1. OH* on Co/Si-terminated CoSi(100), 1.17 nm² cell: rev-vdW-DF2 (remark: not checked against measurements; the surface itself rearranges) mean formation energy per adsorbate (6.8 per nm², against H2O(g) and H2(g)) -0.71 eV, mean formation energy per adsorbate (8.5 per nm², against H2O(g) and H2(g)) -0.66 eV, mean formation energy per adsorbate (13.7 per nm², against H2O(g) and H2(g)) -0.46 eV
2. gas-phase reaction [IrCl(PF3)2]2 → 2 IrCl(PF3)2: PBE0-D3(BJ) (remark: not checked against measurements) dissociation enthalpy at 298 K 203.9 kJ/mol, reaction entropy at 298 K and 1 bar 197 J/(mol K)
3. amorphous In-Ga mixed oxide with a molar In-to-Ga ratio of 1:2, In atom (neighbours O at 2.11, 2.12, 2.16, 2.22 and 2.29 Å; nearest metal In at 3.28 Å; 5.09 Å from the defect) at an O vacancy (charge +1; the missing O was bonded to 2 In and 1 Ga; nearest metals Ga at 1.9 Å, In at 2.7 Å, Ga at 3.0 Å, Ga at 3.2 Å and In at 3.2 Å): HSE06 on r²SCAN geometries (remark: a learned potential made the glass; it may ionize in a larger cell; this form is never the stable one in HSE06) net s spin on the atom (in its PAW sphere) 0.006 electrons, net p spin on the atom (in its PAW sphere) 0.001 electrons, net d spin on the atom (in its PAW sphere) 0.000 electrons
4. unimolecular gas-phase decomposition of Sb(NH2)2 to Sb(NH2) + NH2: PBE0-D3(BJ)//ωB97X-D3(BJ) (remark: not checked against measurements; a ground state's spin is unsure) bond dissociation energy at 0 K 2.55 eV
5. titanium monosilicide (TiSi) (#62), Ti on Si's site paired with one Si vacancy: RPBE (remark: the same calculation in r2SCAN missed its lab check on diffusion in compounds; uses lower magnetic states in which it wasn't relaxed) migration barrier (along b) 1.32 eV, activation energy of diffusion, formation plus migration (along b, stoichiometric crystal at 300 °C) 5.81 eV
6. N dangling bond (backed by three Ga) with added H near the interface of Al2SiO5 on GaN(0001), 1.3 Å into the GaN from interface 2, the N face, (000-1), of GaN against Al2SiO5: HISS (remark: one site in one model; a lower structure may be missing; not checked against measurements) passivation reaction energy (negative if exothermic) exchanging atoms with H2 molecules (Fermi level at mid-gap of GaN) -2.37 eV
7. NH2/H-terminated AlN(10-10), with one NH2 per surface Al and one H per surface N, reaction N-H* + AlBr3 → N-AlBr2* + HBr (first ligand exchange), 0.93 nm² cell: ωB97M-V//r²SCAN+rVV10 (remark: not checked against measurements) adsorption energy before reaction (negative if bound) -2.44 eV, reaction energy (from the separated reactants to the separated products) -1.14 eV, reaction energy (from the separated reactants to the separated products, at the best site found) -1.63 eV, reaction energy (from the separated reactants to the adsorbed products, before desorption) -2.49 eV, desorption energy of the gaseous product 1.36 eV
8. the reaction SiCl2I* → SiCl2* + I* on Si-terminated NiSi2(111): r²SCAN+rVV10//rev-vdW-DF2 (remark: the same calculation in rev-vdW-DF2 missed its lab check) activation barrier from the adsorbed reactant 0.83 eV
9. OH-covered m-HfO2(001) with 7.6 nm⁻² bridge-bonded OH, after one-for-one Cl-for-OH exchange of 3.8 OH nm⁻², reaction OH(surface) + 1/2 Cl2(g) → Cl(surface) + 1/2 O2(g) + 1/2 H2(g), 1.05 nm² cell: RPBE//r²SCAN+rVV10 (remark: not checked against measurements) mean reaction energy (from zero up to this coverage) 1.40 eV
10. Hf2Ni2Sn intermetallic (#127), r2SCAN structure: PBEsol + Boltzmann transport with a constant relaxation time (remark: the same calculation in r2SCAN missed its lab check on Hall coefficients for a constant mean free path; so anisotropic that a polycrystal's value can lie far from the mean) ordinary weak-field Hall coefficient at 295 K (negative if electron-like) (field along a) 1.25 ×10⁻¹⁰ m³/C, ordinary weak-field Hall coefficient at 295 K (negative if electron-like) (field along c) 1.83 ×10⁻¹⁰ m³/C, ordinary weak-field Hall coefficient at 295 K (negative if electron-like) (averaged over directions) 1.44 ×10⁻¹⁰ m³/C
11. Sn single atom + V_S(top) in free-standing 1T-HfS2 monolayer, where it lands from above: r²SCAN+rVV10 (remark: this method missed its lab check) height above the sheet's mid-plane 2.52 Å
12. bare α-Al2O3(0001), etch step CF4(g) → CF2 (on 1 O) + 2 F (each on 1 Al) (CF4 breaking its C-F bond), 1.37 nm² cell: r²SCAN+rVV10 (remark: not checked against measurements) adsorption energy before reaction (negative if bound) -0.45 eV, reaction energy (from the separated reactants to the product) -2.52 eV
13. intermediate in the aqueous cleavage of the Ge-N bond of Ge(OH)3-NHGeH3 (a cluster model of germanium oxynitride) by HCl, 3 further explicit waters, etchant at 1 mol/L, its parts already together, associative path; at this point: adduct: B3LYP-D4/C-PCM Ge-N distance (bond to the leaving group) 1.989 Å, Ge-Cl distance (new bond) 2.408 Å, angle between the new bond and the bond to the leaving group 179 degrees
14. the gas-phase dissociation ZrOBr⁻ → ZrBr⁻ + O: ωB97M-V//ωB97X-D3(BJ) (remark: not checked against measurements; spin-contaminated) dissociation energy at 0 K 8.18 eV
15. clean (110) surface of RuAl, C atom (bonded to 3 H and N; one of 8 alike) of intact adsorbed Zr(NMe2)4, coverage 1.00 per nm²: PBEsol ΔSCF on r²SCAN+rVV10 geometries (remark: not checked against measurements) core-level C 1s binding-energy shift (relative to C bonded to 3 H and N in gaseous Zr(NMe2)4, after adding the adsorbate-free surface's work function) -0.57 eV
16. Ni substituting for Si at the coincidence interface of Si-terminated NiSi2(111) with Ti-terminated TiN(111), one antisite atom per 0.88 nm², matched at 7:12 surface cells, rotated by 10.9°, TiN strained by -2.8% and -2.8%: DFT-r2SCAN (remark: this method missed its lab check; an idealized interface, with no sites tried inside the TiN; the conductor would break within itself first) Rice-Wang change in the work of separation per antisite atom (negative if embrittling) (antisite atom on the NiSi2 fracture surface) 0.10 eV, change in the work of separation per area (antisite atom on the NiSi2 fracture surface) 0.02 J/m²
17. Si(001)-2×1 with adsorbed H on all spectator sites, band of the symmetric B-H stretch of BH2 bonded to two Si (one mode per cell) at the reacting site after the step B2H6(g) → BH3* + BH3(g) (at the two atoms of one dimer (bare Si and bare Si)), 2.4 nm² cell: rev-vdW-DF2 (remark: the product may have lower forms) harmonic wavenumber 2456 cm-1
18. the reaction Mo(CO)6* + O* → Mo(CO)5* + CO2* on Mo(110) precovered with 4.6 O per nm², 1.75 nm² cell: optB88-vdW//rev-vdW-DF2 (remark: the same calculation in rev-vdW-DF2 missed its lab check on clean surfaces' barriers; the barrier may be too high, as the path starts above the reactants' lowest state) activation barrier from the separately adsorbed reactants 1.94 eV
19. 3C-SiC (F-43m), interstitial As, charge +1, 2 unpaired electrons: DFT-HSE06 (remark: rough, as a distortion around the defect is nearly unstable) stretching force constant between As and Si (the 3 nearest Si) 15.5 eV/Å², stretching force constant between As and Si (the 4th nearest Si) 13.8 eV/Å²
20. dissociation of adsorbed CCHCH(O)CHCC into adsorbed CCHCH(O)CCC and H on Ru(10-11): rev-vdW-DF2 C-H distance in the transition state (breaking bond) 1.56 Å, magnitude of the transition state's imaginary frequency (rigid slab) 896 cm-1, net Bader charge on the adsorbate in the transition state -1.82 e, zero-point correction to the forward barrier -0.18 eV
21. amorphous SiO2 surface with 4.1 OH groups per nm², band of the Si-O stretch of O bonded to Hf and Si (the higher in wavenumber of 2 such; one mode per cell) at the reacting site after the step O-H* + O-Hf(NEtMe)3* → (O)2Hf(NEtMe)2* + HNEtMe (earlier: Hf(NEtMe)4 binds at O-H and loses NEtMe as HNEtMe), 1.5 nm² cell: rev-vdW-DF2 (remark: one small patch, and a learned potential made the glass; the product may have lower forms) mean length of the stretching bonds 1.621 Å
22. single gas-phase pair of neutral Si and Sr atoms, lowest electronic state found, relative to the separate atoms: scalar-relativistic Hartree-Fock (remark: not checked against measurements) interaction energy (0.5 Å apart) 1099.3 eV, interaction energy (0.6 Å apart) 619.2 eV, interaction energy (0.7 Å apart) 377.6 eV, interaction energy (0.8 Å apart) 247.6 eV, interaction energy (0.9 Å apart) 170.2 eV, interaction energy (1 Å apart) 118.9 eV
23. vacant N site near the junction of Si4O5N2 with the (001) surface of Si, 4.1 Å into the amorphous Si4O5N2 from interface 1, at a site bonded to 3 Si: DFT-r2SCAN (remark: one site in one model; the defect moves or rebonds away from this site; includes a wider rearrangement of the stack; the same calculation in HSE06 missed its lab check) transition level above valence band of Si (+1/-1) 0.64 eV
24. gas-phase reaction Al(CH3)Cl2 → Al(CH3)Cl + Cl: ωB97M(2)//PBE0-D3(BJ) (remark: not checked against measurements) reaction enthalpy at 298 K 496.5 kJ/mol
25. the aqueous reaction CH3C(O)OOH + SiH2(OH)(SiH2OH) → CH3COOH + SiH2(OH)(OSiH2OH), undissociated molecules at 1 mol/L in pure water, no explicit solvent: LC-ωPBE-D3(BJ)/SMD//B3LYP-D4 (remark: checked against only a few measurements) Gibbs energy of reaction at 25 °C -562.2 kJ/mol
26. aqueous-phase Si–N bond cleavage by H2O in the silicon nitride model cluster Si(NH2)2F-NH2, 3 further explicit waters, in pure water, associative path: ωB97M-V/SMD//B3LYP-D4 (remark: this method missed its lab check) electronic energy of the reactant complex relative to the separated reactants -35.9 kJ/mol, electronic energy of the first transition state relative to the separated reactants (Si-O forms) -18.4 kJ/mol, electronic energy of the first intermediate relative to the separated reactants (adduct) -22.1 kJ/mol, electronic energy of the second transition state relative to the separated reactants (3 H transfers) 10.5 kJ/mol, electronic energy of the second intermediate relative to the separated reactants (adduct) -90.8 kJ/mol, electronic energy of the third transition state relative to the separated reactants (Si-N breaks) -63.9 kJ/mol
27. Cu2O(100) with 5.6 bridging OH per nm² (a model of copper's native oxide), reaction O-H* + TiCl4 → O-TiCl3* + HCl, 1.43 nm² cell: r²SCAN+rVV10 (remark: this method missed its lab check on barriers) transition-state energy (relative to the separated reactants) -0.75 eV
28. reaction Sc(Me-amd)3(g) + 3 Al(CH3)3(g) → Al3Sc(s) + 3 CH3CHNCH3(g) + 9/2 C2H4(g) + 3 HCN(g) + 6 H2(g), Me-amd: N,N'-dimethylacetamidinate: RPBE//rev-vdW-DF2 (remark: this method missed its lab check, putting depositions too far uphill) electronic reaction energy 10.98 eV, reaction free energy with each gas at 1 bar (200 °C) 2.22 eV, reaction free energy with each gas at 1 bar (300 °C) 0.69 eV, reaction free energy with each gas at 1 bar (400 °C) -0.83 eV
29. an N vacancy near the interface of SiO2 on the polar faces of GaN, 5.9 Å into the GaN from interface 2, the N face, (000-1), of GaN against SiO2, at a site bonded to 4 Ga: DFT-HSE06 (remark: one site in one model; this method missed its lab check) isotropic Ga-69 hyperfine coupling of the atom with the most spin (charge state +2) 69.7 MHz
30. the gas-phase reaction Co(acac)(cod) + H2 → CoH(cod) + Hacac, acac: acetylacetonato, cod: 1,5-cyclooctadiene: r²SCAN-D4//PBE0-D3(BJ) (remark: not checked against measurements; a ground state's spin is unsure) reaction enthalpy at 298 K 193.9 kJ/mol
31. calcium fluoride (CaF2) (#225), F self-interstitial (F_i), in its lowest form at each charge: DFT-HSE06 (remark: not checked against measurements) relaxation volume (charge 0) 7.5 Å³
32. dissociation of adsorbed CH3CH2OH into adsorbed CH3CH2O and H on Ir(111): optB88-vdW//rev-vdW-DF2 (remark: not checked against measurements) reaction energy (each species adsorbed separately) 0.11 eV